With RPBE on r²SCAN geometries, we obtain for vacancy-mediated migration of Ca in hafnium(IV) carbide in Fm-3m, No. 225 (substitutional on the Hf site, paired with a Hf vacancy, chemical potentials limited by the elemental phases or spontaneous vacancy formation, competing compounds neglected) (remark: the same calculation in r2SCAN missed its lab check; an upper bound; a lower path may be missing; diffusion in real samples may be far faster) an activation energy of diffusion with equilibrium vacancies, Hf-rich of 10.78 eV and an activation energy of diffusion with equilibrium vacancies, C-rich of 9.66 eV.